Relaxed structures from a DFT study of these cases:
- the etch step (*Si)2SiCl2 + F2(g) → (*Si)SiCl2F + *SiF (F2 breaking the Si-Si back bond; once the site has reacted with 1 Cl2) on Si(111), with one Cl on each top Si atom
- the etch step F2(g) → F (on its neighbour Si) + F (on the site's own Si), with the surface's Si-Si and Si-Si (the named bond) parted, and Si-Cl formed (the first reaction of F2 near the Si-Si back bond of (*Si)2SiCl2; once the site has reacted with 1 Cl2) on Si(111), with one Cl on each top Si atom

They can include metastable forms and reference structures, such as a clean host or a free molecule. Learned potentials proposed many of the starting structures, and made any amorphous part.

A slab (Cl11F2H9Si54), relaxed in r2SCAN+rVV10 with the first 27 atoms held:
76
Lattice="11.531 0 0 -5.7655 9.9861 0 0 0 27.5" pbc="T T F"
H 1.921 1.11 6
H 5.765 1.11 6
H 9.609 1.11 6
H 0 4.439 6
H 3.843 4.439 6
H 7.687 4.439 6
H -1.922 7.767 6
H 1.921 7.767 6
H 5.765 7.767 6
Si 1.922 1.11 7.495
Si 5.765 1.11 7.495
Si 9.609 1.11 7.495
Si 0 4.438 7.495
Si 3.844 4.438 7.495
Si 7.687 4.438 7.495
Si -1.922 7.767 7.495
Si 1.922 7.767 7.495
Si 5.766 7.767 7.495
Si 0 0 8.28
Si 3.844 0 8.28
Si 7.687 0 8.28
Si -1.922 3.329 8.28
Si 1.922 3.329 8.28
Si 5.766 3.329 8.28
Si -3.844 6.657 8.28
Si 0 6.657 8.28
Si 3.844 6.657 8.28
Si -3.725 6.724 10.531
Si 3.842 0.039 10.647
Si 5.74 3.342 10.646
Si 9.588 3.301 10.632
Si 0.04 6.636 10.649
Si 3.844 6.631 10.647
Si 1.895 9.973 10.631
Si 5.73 9.984 10.632
Si 1.904 3.32 10.666
Si 5.928 5.641 11.233
Si 7.648 2.206 11.415
Si -1.905 5.532 11.358
Si -3.852 8.893 11.356
Si -0.025 8.863 11.427
Si 3.812 8.851 11.412
Si -0.025 2.206 11.456
Si 3.802 2.225 11.554
Si 1.915 5.509 11.561
Cl 4.332 4.697 13.263
Si 6.11 5.744 13.565
Si -2.034 5.529 13.682
Si -3.926 8.772 13.681
Si -0.136 2.145 13.828
Si 7.551 2.164 13.773
Si -0.065 8.841 13.786
Si 3.723 8.79 13.768
Si 3.613 2.082 14.01
Si 1.71 5.418 14.019
Si 7.679 4.371 14.546
Si -1.997 7.723 14.513
Si 5.687 7.782 14.549
Si 1.723 0.888 14.571
Si 9.46 1.026 14.553
Si 5.637 1.065 14.627
Si -0.269 4.383 14.58
Si 1.817 7.685 14.625
Si 3.066 3.972 15.409
Cl 4.689 4.871 16.289
Cl 1.697 0.475 16.585
Cl 9.505 1.058 16.614
Cl 7.73 4.4 16.596
Cl -0.59 4.598 16.599
Cl -1.982 7.737 16.569
Cl 5.703 7.787 16.598
Cl 5.746 1.066 16.685
Cl 1.87 7.814 16.677
Cl 2.189 3.414 17.198
F 2.588 5.484 18.744
F 2.835 6.626 19.573

A slab (Cl11F2H9Si54), relaxed in r2SCAN+rVV10 with the first 27 atoms held:
76
Lattice="11.531 0 0 -5.7655 9.9861 0 0 0 27.5" pbc="T T F"
H 1.921 1.11 6
H 5.765 1.11 6
H 9.609 1.11 6
H 0 4.439 6
H 3.843 4.439 6
H 7.687 4.439 6
H -1.922 7.767 6
H 1.921 7.767 6
H 5.765 7.767 6
Si 1.922 1.11 7.495
Si 5.765 1.11 7.495
Si 9.609 1.11 7.495
Si 0 4.438 7.495
Si 3.844 4.438 7.495
Si 7.687 4.438 7.495
Si -1.922 7.767 7.495
Si 1.922 7.767 7.495
Si 5.766 7.767 7.495
Si 0 0 8.28
Si 3.844 0 8.28
Si 7.687 0 8.28
Si -1.922 3.329 8.28
Si 1.922 3.329 8.28
Si 5.766 3.329 8.28
Si -3.844 6.657 8.28
Si 0 6.657 8.28
Si 3.844 6.657 8.28
Si -3.726 6.725 10.531
Si 3.84 0.039 10.647
Si 5.739 3.341 10.646
Si 9.588 3.301 10.632
Si 0.041 6.636 10.649
Si 3.844 6.631 10.647
Si 1.894 9.973 10.631
Si 5.729 9.984 10.632
Si 1.904 3.32 10.666
Si 5.928 5.641 11.232
Si 7.647 2.207 11.415
Si -1.906 5.533 11.356
Si -3.853 8.893 11.358
Si -0.026 8.862 11.426
Si 3.81 8.851 11.413
Si -0.025 2.206 11.457
Si 3.802 2.224 11.555
Si 1.916 5.509 11.563
Cl 4.338 4.687 13.256
Si 6.109 5.742 13.564
Si -2.031 5.529 13.68
Si -3.928 8.772 13.682
Si -0.134 2.144 13.829
Si 7.55 2.166 13.773
Si -0.068 8.843 13.785
Si 3.723 8.792 13.77
Si 3.609 2.084 14.012
Si 1.718 5.415 14.023
Si 7.681 4.372 14.544
Si -1.999 7.722 14.512
Si 5.685 7.78 14.548
Si 1.723 0.887 14.577
Si 9.46 1.028 14.553
Si 5.635 1.067 14.625
Si -0.266 4.384 14.578
Si 1.815 7.683 14.62
Si 3.062 3.967 15.419
Cl 4.71 4.849 16.276
Cl 1.699 0.477 16.591
Cl 9.504 1.056 16.614
Cl 7.735 4.397 16.595
Cl -0.607 4.599 16.594
Cl -1.989 7.737 16.569
Cl 5.691 7.784 16.598
Cl 5.745 1.066 16.684
Cl 1.831 7.835 16.681
Cl 2.177 3.453 17.199
F 3.147 6.392 18.654
F 3.757 5.602 19.648

A slab (Cl11F2H9Si54), relaxed in r2SCAN+rVV10 with the first 27 atoms held:
76
Lattice="11.531 0 0 -5.7655 9.9861 0 0 0 27.5" pbc="T T F"
H 1.921 1.11 6
H 5.765 1.11 6
H 9.609 1.11 6
H 0 4.439 6
H 3.843 4.439 6
H 7.687 4.439 6
H -1.922 7.767 6
H 1.921 7.767 6
H 5.765 7.767 6
Si 1.922 1.11 7.495
Si 5.765 1.11 7.495
Si 9.609 1.11 7.495
Si 0 4.438 7.495
Si 3.844 4.438 7.495
Si 7.687 4.438 7.495
Si -1.922 7.767 7.495
Si 1.922 7.767 7.495
Si 5.766 7.767 7.495
Si 0 0 8.28
Si 3.844 0 8.28
Si 7.687 0 8.28
Si -1.922 3.329 8.28
Si 1.922 3.329 8.28
Si 5.766 3.329 8.28
Si -3.844 6.657 8.28
Si 0 6.657 8.28
Si 3.844 6.657 8.28
Si 7.699 0.016 10.626
Si 11.528 0 10.612
Si -1.908 3.332 10.622
Si 5.761 3.297 10.63
Si 7.662 6.611 10.624
Si -1.938 9.924 10.568
Si 1.932 3.396 10.658
Si 0.073 6.649 10.674
Si 3.811 6.641 10.67
Si 3.82 2.139 11.285
Si -3.859 8.839 11.347
Si 0.025 2.22 11.375
Si 7.703 2.233 11.427
Si 5.723 5.506 11.449
Si -1.893 5.564 11.362
Si -0.004 8.901 11.369
Si 3.85 8.876 11.41
Si 1.963 5.572 11.719
Si 3.646 2.129 13.596
Si -0.008 2.232 13.709
F 3.012 3.639 13.709
Si -1.807 5.646 13.684
Si -3.877 8.832 13.67
Si -0.126 9.141 13.686
Si 7.69 2.326 13.786
Si 5.976 5.646 13.803
Si 3.804 8.923 13.758
Si 1.783 5.784 14.426
Si 1.831 0.996 14.493
Si 9.598 1.158 14.533
Si 5.657 1.391 14.522
Si 7.887 4.555 14.516
Si -1.907 7.848 14.485
Si 5.751 7.833 14.53
Si -0.065 4.414 14.563
Si 1.754 8.115 14.579
Cl 4.909 4.581 15.235
Cl 1.86 0.882 16.539
Cl -0.436 4.012 16.545
Cl -1.809 7.784 16.539
Cl 1.73 8.745 16.534
Cl 9.719 1.089 16.585
Cl 5.547 1.416 16.573
Cl 7.864 4.57 16.575
Cl 6.073 7.897 16.552
Si 2.51 5.522 16.821
F 3.729 6.494 17.096
Cl 3.046 3.683 17.512
Cl 1.129 6.152 18.202

A slab (Cl11F2H9Si54), relaxed in r2SCAN+rVV10 with the first 27 atoms held:
76
Lattice="11.531 0 0 -5.7655 9.9861 0 0 0 27.5" pbc="T T F"
H 1.921 1.11 6
H 5.765 1.11 6
H 9.609 1.11 6
H 0 4.439 6
H 3.843 4.439 6
H 7.687 4.439 6
H -1.922 7.767 6
H 1.921 7.767 6
H 5.765 7.767 6
Si 1.922 1.11 7.495
Si 5.765 1.11 7.495
Si 9.609 1.11 7.495
Si 0 4.438 7.495
Si 3.844 4.438 7.495
Si 7.687 4.438 7.495
Si -1.922 7.767 7.495
Si 1.922 7.767 7.495
Si 5.766 7.767 7.495
Si 0 0 8.28
Si 3.844 0 8.28
Si 7.687 0 8.28
Si -1.922 3.329 8.28
Si 1.922 3.329 8.28
Si 5.766 3.329 8.28
Si -3.844 6.657 8.28
Si 0 6.657 8.28
Si 3.844 6.657 8.28
Si -3.728 6.728 10.531
Si 3.846 0.044 10.648
Si 5.742 3.343 10.646
Si 9.589 3.3 10.632
Si 0.034 6.635 10.647
Si 3.841 6.629 10.647
Si 1.896 9.97 10.631
Si 5.73 9.982 10.633
Si 1.904 3.316 10.666
Si 5.927 5.641 11.233
Si 7.65 2.205 11.411
Si -1.912 5.532 11.357
Si 3.812 8.848 11.416
Si -3.848 8.899 11.358
Si -0.024 8.859 11.425
Si -0.024 2.203 11.459
Si 3.806 2.231 11.56
Si 1.908 5.506 11.555
Cl 4.32 4.722 13.266
Si 6.112 5.745 13.565
Si -2.049 5.529 13.681
Si -3.918 8.785 13.683
Si -0.133 2.138 13.832
Si 7.555 2.158 13.765
Si -0.062 8.835 13.783
Si 3.726 8.783 13.774
Si 3.625 2.095 14.019
Si 1.693 5.413 14.01
Si 7.668 4.361 14.548
Si -1.996 7.723 14.514
Si 5.701 7.789 14.546
Si 1.738 0.9 14.582
Si 9.461 1.02 14.555
Si 5.646 1.057 14.619
Si -0.287 4.377 14.571
Si 1.819 7.673 14.626
Si 3.055 3.99 15.408
Cl 4.653 4.928 16.296
Cl 1.757 0.513 16.601
Cl 9.495 1.048 16.616
Cl 7.687 4.374 16.598
Cl -0.655 4.576 16.585
Cl -1.974 7.739 16.57
Cl 5.744 7.816 16.596
Cl 5.788 1.03 16.67
Cl 1.876 7.765 16.684
Cl 2.126 3.513 17.196
F 4.03 2.637 18.71
F 5.087 2.15 19.551

A slab (Cl11F2H9Si54), relaxed in r2SCAN+rVV10 with the first 27 atoms held:
76
Lattice="11.531 0 0 -5.7655 9.9861 0 0 0 27.5" pbc="T T F"
H 1.921 1.11 6
H 5.765 1.11 6
H 9.609 1.11 6
H 0 4.439 6
H 3.843 4.439 6
H 7.687 4.439 6
H -1.922 7.767 6
H 1.921 7.767 6
H 5.765 7.767 6
Si 1.922 1.11 7.495
Si 5.765 1.11 7.495
Si 9.609 1.11 7.495
Si 0 4.438 7.495
Si 3.844 4.438 7.495
Si 7.687 4.438 7.495
Si -1.922 7.767 7.495
Si 1.922 7.767 7.495
Si 5.766 7.767 7.495
Si 0 0 8.28
Si 3.844 0 8.28
Si 7.687 0 8.28
Si -1.922 3.329 8.28
Si 1.922 3.329 8.28
Si 5.766 3.329 8.28
Si -3.844 6.657 8.28
Si 0 6.657 8.28
Si 3.844 6.657 8.28
Si -3.726 6.727 10.53
Si 3.848 0.048 10.649
Si 5.745 3.343 10.647
Si 9.589 3.298 10.632
Si 0.031 6.637 10.647
Si 3.84 6.627 10.646
Si 1.897 9.968 10.632
Si 5.731 9.981 10.632
Si 1.904 3.318 10.666
Si 5.928 5.641 11.23
Si 7.65 2.201 11.414
Si -1.913 5.529 11.358
Si 3.814 8.846 11.416
Si -3.845 8.899 11.354
Si -0.024 8.861 11.429
Si -0.023 2.202 11.458
Si 3.808 2.236 11.561
Si 1.902 5.508 11.554
Cl 4.301 4.758 13.265
Si 6.115 5.742 13.56
Si -2.054 5.526 13.682
Si -3.91 8.791 13.678
Si -0.131 2.137 13.83
Si 7.559 2.15 13.771
Si -0.059 8.833 13.789
Si 3.732 8.775 13.774
Si 3.634 2.104 14.017
Si 1.684 5.408 14.011
Si 7.663 4.354 14.545
Si -1.995 7.72 14.513
Si 5.714 7.789 14.544
Si 1.746 0.906 14.576
Si 9.468 1.012 14.553
Si 5.645 1.056 14.629
Si -0.295 4.373 14.577
Si 1.821 7.669 14.627
Si 3.04 3.985 15.414
Cl 4.623 4.983 16.286
Cl 1.755 0.489 16.589
Cl 9.509 1.041 16.615
Cl 7.669 4.372 16.594
Cl -0.655 4.56 16.592
Cl -1.975 7.723 16.569
Cl 5.76 7.816 16.595
Cl 5.759 1.049 16.685
Cl 1.875 7.772 16.685
Cl 2.155 3.466 17.192
F 5.19 3.665 18.622
F 5.581 2.909 19.751

A slab (Cl11F2H9Si54), relaxed in r2SCAN+rVV10 with the first 27 atoms held:
76
Lattice="11.531 0 0 -5.7655 9.9861 0 0 0 27.5" pbc="T T F"
H 1.921 1.11 6
H 5.765 1.11 6
H 9.609 1.11 6
H 0 4.439 6
H 3.843 4.439 6
H 7.687 4.439 6
H -1.922 7.767 6
H 1.921 7.767 6
H 5.765 7.767 6
Si 1.922 1.11 7.495
Si 5.765 1.11 7.495
Si 9.609 1.11 7.495
Si 0 4.438 7.495
Si 3.844 4.438 7.495
Si 7.687 4.438 7.495
Si -1.922 7.767 7.495
Si 1.922 7.767 7.495
Si 5.766 7.767 7.495
Si 0 0 8.28
Si 3.844 0 8.28
Si 7.687 0 8.28
Si -1.922 3.329 8.28
Si 1.922 3.329 8.28
Si 5.766 3.329 8.28
Si -3.844 6.657 8.28
Si 0 6.657 8.28
Si 3.844 6.657 8.28
Si -3.726 6.726 10.531
Si 3.846 0.044 10.649
Si 5.742 3.343 10.647
Si 9.589 3.299 10.632
Si 0.035 6.636 10.648
Si 3.84 6.629 10.646
Si 1.896 9.971 10.632
Si 5.731 9.981 10.632
Si 1.904 3.318 10.666
Si 5.927 5.642 11.23
Si 7.649 2.204 11.415
Si -1.909 5.531 11.357
Si 3.812 8.848 11.415
Si -3.848 8.897 11.356
Si -0.024 8.861 11.428
Si -0.024 2.203 11.457
Si 3.806 2.231 11.559
Si 1.907 5.508 11.558
Cl 4.312 4.731 13.258
Si 6.108 5.743 13.561
Si -2.044 5.527 13.68
Si -3.917 8.784 13.68
Si -0.133 2.139 13.829
Si 7.554 2.156 13.773
Si -0.061 8.836 13.789
Si 3.727 8.781 13.772
Si 3.624 2.098 14.015
Si 1.697 5.409 14.016
Si 7.668 4.364 14.541
Si -1.996 7.72 14.512
Si 5.702 7.787 14.545
Si 1.737 0.899 14.575
Si 9.464 1.018 14.552
Si 5.639 1.059 14.626
Si -0.284 4.375 14.578
Si 1.82 7.671 14.627
Si 3.054 3.981 15.418
Cl 4.665 4.926 16.28
Cl 1.733 0.489 16.59
Cl 9.506 1.045 16.614
Cl 7.708 4.406 16.593
Cl -0.637 4.564 16.595
Cl -1.974 7.729 16.569
Cl 5.737 7.806 16.596
Cl 5.751 1.056 16.684
Cl 1.875 7.776 16.686
Cl 2.173 3.466 17.202
F 6.063 3.399 18.921
F 4.934 2.834 19.527

A slab (Cl11F2H9Si54), relaxed in r2SCAN+rVV10 with the first 27 atoms held:
76
Lattice="11.531 0 0 -5.7655 9.9861 0 0 0 27.5" pbc="T T F"
H 1.921 1.11 6
H 5.765 1.11 6
H 9.609 1.11 6
H 0 4.439 6
H 3.843 4.439 6
H 7.687 4.439 6
H -1.922 7.767 6
H 1.921 7.767 6
H 5.765 7.767 6
Si 1.922 1.11 7.495
Si 5.765 1.11 7.495
Si 9.609 1.11 7.495
Si 0 4.438 7.495
Si 3.844 4.438 7.495
Si 7.687 4.438 7.495
Si -1.922 7.767 7.495
Si 1.922 7.767 7.495
Si 5.766 7.767 7.495
Si 0 0 8.28
Si 3.844 0 8.28
Si 7.687 0 8.28
Si -1.922 3.329 8.28
Si 1.922 3.329 8.28
Si 5.766 3.329 8.28
Si -3.844 6.657 8.28
Si 0 6.657 8.28
Si 3.844 6.657 8.28
Si 0.011 0.011 10.622
Si 7.708 0.001 10.626
Si 9.608 3.325 10.612
Si -0.058 6.674 10.569
Si 3.817 6.67 10.629
Si 7.638 6.658 10.623
Si 3.874 0.066 10.674
Si 1.986 3.303 10.658
Si 5.735 3.308 10.67
Si -1.959 5.552 11.346
Si 1.845 5.567 11.286
Si 0.014 2.239 11.376
Si 7.691 2.224 11.411
Si 5.711 5.531 11.447
Si -3.814 8.891 11.361
Si 0.021 8.86 11.37
Si 3.865 8.882 11.427
Si 3.886 2.24 11.718
Si 1.741 5.419 13.596
Si 0.005 2.204 13.711
F 2.723 4.109 13.714
Si -1.983 5.537 13.669
Si 0.164 8.63 13.688
Si -3.704 8.924 13.684
Si 7.708 2.155 13.759
Si 5.956 5.677 13.801
Si 3.937 8.819 13.786
Si 3.98 1.976 14.423
Si 9.646 1.069 14.533
Si -0.149 4.415 14.492
Si 7.734 4.385 14.53
Si 2.11 7.528 14.523
Si -1.848 7.734 14.485
Si 5.967 7.876 14.517
Si 5.984 0.785 14.579
Si 1.867 1.063 14.563
Cl 4.496 5.285 15.227
Cl 6.518 0.453 16.535
Cl 1.34 0.936 16.547
Cl -0.23 4.499 16.538
Cl -1.849 7.854 16.538
Cl 9.65 1.208 16.585
Cl 7.954 4.637 16.55
Cl 2.081 7.422 16.575
Cl 5.968 7.845 16.576
Si 4.115 2.738 16.817
F 5.565 3.312 17.091
Cl 2.787 4.121 17.504
Cl 3.971 1.232 18.205

A slab (Cl11F2H9Si54), relaxed in r2SCAN+rVV10 with the first 27 atoms held:
76
Lattice="11.531 0 0 -5.7655 9.9861 0 0 0 27.5" pbc="T T F"
H 1.921 1.11 6
H 5.765 1.11 6
H 9.609 1.11 6
H 0 4.439 6
H 3.843 4.439 6
H 7.687 4.439 6
H -1.922 7.767 6
H 1.921 7.767 6
H 5.765 7.767 6
Si 1.922 1.11 7.495
Si 5.765 1.11 7.495
Si 9.609 1.11 7.495
Si 0 4.438 7.495
Si 3.844 4.438 7.495
Si 7.687 4.438 7.495
Si -1.922 7.767 7.495
Si 1.922 7.767 7.495
Si 5.766 7.767 7.495
Si 0 0 8.28
Si 3.844 0 8.28
Si 7.687 0 8.28
Si -1.922 3.329 8.28
Si 1.922 3.329 8.28
Si 5.766 3.329 8.28
Si -3.844 6.657 8.28
Si 0 6.657 8.28
Si 3.844 6.657 8.28
Si 0.013 0.019 10.626
Si -1.919 3.325 10.612
Si -0.06 6.678 10.567
Si 3.807 6.673 10.629
Si 7.627 6.657 10.619
Si 1.948 9.981 10.625
Si 3.877 0.058 10.674
Si 1.981 3.31 10.662
Si 5.738 3.306 10.667
Si -1.965 5.557 11.328
Si 1.836 5.572 11.302
Si 0.016 2.247 11.399
Si 7.694 2.216 11.4
Si 5.696 5.529 11.44
Si -3.816 8.888 11.357
Si 0.028 8.858 11.38
Si 3.874 8.883 11.436
Si 3.885 2.235 11.702
Si 1.764 5.421 13.62
Si -1.968 5.54 13.642
Si 7.724 2.132 13.742
Si 0.034 2.215 13.744
F 2.767 4.126 13.691
Si 0.188 8.608 13.699
Si -3.69 8.927 13.675
Si 5.957 5.674 13.787
Si 3.961 8.823 13.799
Si 4.03 1.984 14.323
Si 9.666 1.077 14.541
Si -0.146 4.436 14.507
Si 7.743 4.372 14.466
Si 2.14 7.526 14.54
Si -1.841 7.732 14.481
Si 5.988 7.867 14.529
Si 5.998 0.764 14.573
Si 1.897 1.059 14.581
Cl 4.538 5.268 15.262
Cl 1.252 0.767 16.509
Cl 7.883 4.615 16.49
Cl -0.428 4.654 16.53
Cl -1.881 7.884 16.531
Cl 6.434 0.507 16.567
Cl 9.596 1.241 16.591
Cl 2.097 7.443 16.593
Cl 5.977 7.765 16.585
Si 4.06 2.731 16.692
Cl 2.407 3.854 17.083
F 3.804 1.29 17.316
Cl 5.441 3.473 17.991
